According to HISS, a Ge DB backed by three Ge atoms near the Ge(001)/Al2O3 interface (0.6 Å into the Ge from interface 2, the lower (001) face of Ge against Al2O3, total charge -1, reaction: Ge-H + H in a bond of the channel → bare Ge + H2) (remark: one path at one site in one model; the bonds that change differ from those named; the products have a lower arrangement; not checked against measurements) has an energy of the final state relative to the neutral dangling bond alone, H2 in the gas and an electron at the conduction edge of Ge of -0.10 eV.